Calculated properties

Calculations on an O atom (of a hydroxyl; neighbours Ga at 2.02 Å (which has 5 O), In at 2.28 Å (6 O), In at 2.33 Å (5 O); H at 0.983 Å; 0.98 Å from the defect) at interstitial H (charge +1; as a hydroxyl; nearest metals In at 2.5 Å, In at 2.7 Å, In at 2.7 Å, Ga at 2.7 Å and Ga at 2.8 Å) in amorphous InGaZnO4 (1 eV broadening, energy scale calibrated to ZnO's measured peak) with r2SCAN with half a core hole (remark: not checked against measurements; a learned potential made the glass) yield a peak absorption cross section at the oxygen K edge (1st peak out of 3) of 1.07 Mb, an O K-edge absorption cross section at the 2nd of 3 peaks of 1.07 Mb and an O K-edge XANES peak cross-section (peak 3 of 3) of 0.74 Mb.